Simulation summary

[B3LYP-D4/C-PCM with no outer waters] [Sc(OH)3(H2O)3] (solvent: water), distorted octahedral, singlet: Sc–OH bond length = 2.000 angstrom, Sc–O(water) bond distance = 2.309 angstrom
[DLPNO-CCSD(T)/CBS//B3LYP-D4 plus ωB97M-V/SMD solvation] the aqueous reaction NH2OH + Ge(OH)3(OGe(OH)3) → Ge(OH)3(ONH2) + Ge(OH)4, undissociated molecules at 1 mol/L in pure water, no explicit solvent (remark: checked against only a few measurements): Gibbs free energy of reaction at 25 °C = 6.0 kJ mol⁻¹
[HSE06 ΔSCF] a-Hf0.5Zr0.5O2/a-SiO2 stack, O atom (bonded to 2 Si at 1.70 to 1.71 Å and 1 Zr at 2.36 Å; 1.4 Å into the amorphous SiO2 from the interface) in a stack (remark: atoms' shifts narrowly missed their lab check; one small model of the interface; includes this model's interface dipole): O 1s XPS peak shift towards higher binding energy from the average position inside the amorphous Hf0.5Zr0.5O2 = 2.32 eV
[r2SCAN+rVV10] Ru adsorbed on free-standing single-layer h-BN (remark: not checked against measurements): binding energy of the free neutral atom to the sheet (positive if bound) = 0.89 eV
[LDA] α-In2Se3-like monolayer In2S3, relaxed from a polar start, fourfold metal below and sixfold above (remark: not checked against measurements; another form is lower than the polar one): valence band edge referenced to the upper vacuum level = -7.170 eV, conduction band minimum relative to the top vacuum level = -6.032 eV
[r2SCAN] 4H-carborundum, (O(C)–H(i)) defect complex, in its lowest form at each charge (remark: the pair may not be bound; not checked against measurements): relaxation volume for q = +3, EF at the VBM = 1.7 Å3, relaxation volume (charge state +3, electron reservoir at the CBM) = 2.7 Å3, biaxial strain coefficient of the formation energy ((001) plane, tensile strain positive) in charge state +3, Fermi energy at the valence-band maximum = -134 meV/%, dE_f/dε for uniaxial stress ∥ [100] (ε > 0 in tension, q = +3, EF = E_VBM, min. over orientations) = -85 meV/%, strain coefficient of the formation energy (tension positive) for uniaxial loading along [100] with free lateral relaxation, most positive over orientations, charge +3, Fermi level at EV = -32 meV/%
[rev-vdW-DF2//r2SCAN+rVV10] model native oxide of W: a-WO3, 4.1 OH nm⁻², reaction [C4H10O3P]* + Ru(tmm)(CO)3 → [C4H10O3P]Ru(tmm)(CO)2* + CO (Ru(tmm)(CO)3 = tricarbonyl(trimethylenemethane)ruthenium) at a full inhibitor layer of butylphosphonic acid (bound by BuPO3H2 + OH* → PC4H10O3* + H2O; 1.4 per nm²), less one molecule per cell,, 1.46 nm² cell (remark: not checked against measurements; an unconfirmed saddle; one patch of a glass that a learned potential made): apparent barrier (transition state vs. separated reactants) = 1.56 eV, activation barrier relative to the adsorbed state = 2.18 eV
[B2GP-PLYP-D3(BJ)//ωB97X-D3(BJ)] gas-phase dissociative attachment (e + SiH(CF3) → CF3 + SiH⁻) (remark: not checked against measurements): thermodynamic threshold energy at 0 K = 1.79 eV
[PBEsol] rocksalt Al0.75Sc0.25N co-doped with 4.17% Mg on the cation sublattice and 4.17% O on the anion sublattice, stress-free, one quasi-random Al34Sc12Mg2N46O2 cell (remark: not checked against measurements): a-axis length = 4.181 angstrom
[scalar-relativistic Hartree-Fock] neutral Kr atom interacting with a neutral In atom in vacuum, lowest electronic state found, spin-unrestricted (remark: unlike r2SCAN's): 2M_S at R = 0.6 Å = 1
[HSE06-D3(BJ)//r2SCAN+rVV10] amorphous Si3N4 surface terminated with 4.3 NH2 and 4.3 NH per nm², etch step (*N)3Si(NH2) + HF(g) → (*N)3SiF + NH3(g) (HF replacing NH2), at the Si that starts bonded to N at 1.72, N at 1.75, N at 1.77 and N at 1.77 Å, whose 1.72 Å bond breaks, 1.16 nm² cell (remark: not checked against measurements; one patch of a glass that a learned potential made; one site of one small amorphous model; the surface is metastable, as it has a lower form): ΔE_ads prior to reaction (< 0 when bound) = -0.94 eV
[LAK on r2SCAN geometries] a-InGaO (In:Ga = 2:1), O atom (bonded to 2 In and 2 Ga; 3.66 Å from the defect) at an O vacancy holding one H (charge +1; as H on metal; the missing O was bonded to 3 In and 1 Ga; nearest metals In at 2.1 Å, Ga at 2.1 Å, In at 2.4 Å, In at 2.6 Å and In at 3.3 Å) (remark: such values missed their lab check; a learned potential made the glass): ¹⁷O C_Q = -1.88 MHz